{"compound": "TlPbSbO₆", "space_group": "P312, No. 149", "method": "r²SCAN", "formation energy per atom [eV per atom]": -1.1}
{"compound": "InGa2Te3", "space_group": "C2/m", "method": "r2SCAN+rVV10", "formation energy per atom [eV per atom]": -0.4}
{"compound": "MgInF₃", "space_group": "Pm3̄m, No. 221", "method": "r²SCAN", "formation energy per atom [eV per atom]": -3.0}
{"compound": "Sr2Si3O8", "space_group": "P21/c", "method": "r²SCAN", "formation energy per atom [eV per atom]": -3.1}
{"compound": "Tl₂S", "space_group": "P6₃/mmc, No. 194", "method": "r2SCAN+rVV10", "formation energy per atom [eV per atom]": -0.4, "expt.": "Tl2S (anti-CdI2 type): formation enthalpy = -97 kJ/mol"}
{"compound": "SrCa2MoO6", "space_group": "P-1", "method": "r²SCAN", "formation energy per atom [eV per atom]": -2.9}
{"compound": "ZnNi3O7", "space_group": "R-3", "method": "r2SCAN+U", "formation energy per atom [eV per atom]": -0.9}
{"compound": "Li₂Al₂TiSi₃O₁₂", "space_group": "P2₁, No. 4", "method": "r²SCAN", "formation energy per atom [eV per atom]": -3.0}
{"compound": "WMoC", "space_group": "P31m, No. 157", "method": "r²SCAN", "formation energy per atom [eV per atom]": -0.1}
{"compound": "ScZr₂V₃N₃", "space_group": "P4/mmm, No. 123", "method": "r²SCAN", "formation energy per atom [eV per atom]": -1.4}
{"compound": "SnTeO₄F₂", "space_group": "P2₁, No. 4", "system": "spin-restricted", "method": "r2SCAN+rVV10", "formation energy per atom [eV per atom]": -1.7}
{"compound": "ZnO", "space_group": "P3m1", "method": "HSE06", "formation energy per atom [eV per atom]": -1.5, "expt.": "ZnO (zincite, P63mc): formation enthalpy = -348.28 kJ/mol (298 K)"}